Calculated properties

| Compound | Space group | System | Method | Result |
|---|---|---|---|---|
| WMo2HfTe8 | Pm | - | PBE+D3(BJ) | ⟨dNN⟩ (Hf site, 8-fold coordination) 2.893 Å |
| half-Heusler YNiBi | - | - | PBE | Voigt-Reuss-Hill Poisson ratio ν_VRH 0.246; aggregate compressional wave velocity VP 4.091 km s⁻¹; polycrystalline shear wave velocity 2.374 km s⁻¹; Debye characteristic temperature from elastic data 276.6 K |
| CdMnPI | Cm | +2% biaxial strain in the (001) plane | PBEsol | average volume per atom 24 Å^3/atom |
| BaLi2 | P6/mmm | - | PBE | density ρ 2.224 g/cm3; mean nearest-neighbor separation 3.317 Å; a-axis length 5.292 Å; length of lattice vector c 4.657 Å; ⟨dNN⟩ (Li site, 3-fold coordination) 3.055 Å |